{"formula": "dried a-SiO2 slab with a free OH coverage of 1.4 nm⁻² and strained Si exposed at the surface", "case": "C atom (in C4H10N; bonded to 3 H and C; one of 2 alike) of reacted SiH2(NEt2)2 (split into C4H12NSi (on O) and C4H10N (on Si)), adsorbed at an areal density of 0.69/nm²", "xc": "r2SCAN on r2SCAN+rVV10 geometries", "remark": "one small patch, and a learned potential made the glass; the surface is metastable, as it has a lower form; other products may be lower", "Bader charge of C (ground state) [e]": 0.00, "Bader charge of C (with the core hole, counting its charge) [e]": -1.09, "adsorbate's gain of Bader electrons with the core hole (which overstates the charge transfer)": 0.07}